DFT results

Calculations on a shorted capacitor of polar (Pca21) ZrO2 (111) between Ru(0001) electrodes (6 cation planes thick, hcp Ru strained to fit the film, abrupt single-domain model, polarization counted from cubic fluorite, with 1/2 O removed and 1/2 F added for each outermost cation at its top interface, polarized toward the top interface, at the interface that the polarization points toward) with r²SCAN+rVV10 (remark: not checked against measurements) yield an area-normalised count of contacts from film oxygen to electrode ruthenium of 4.4 per nm², a min. contact length (film O to electrode Ru) of 2.02 angstrom, an average O–Ru contact length (O in the film, Ru in the electrode) of 2.06 angstrom, an area-normalised count of contacts from film zirconium to electrode ruthenium of 30.6 per nm², a min. contact length (film Zr to electrode Ru) of 2.84 angstrom and an average Zr–Ru contact length (Zr in the film, Ru in the electrode) of 3.27 angstrom.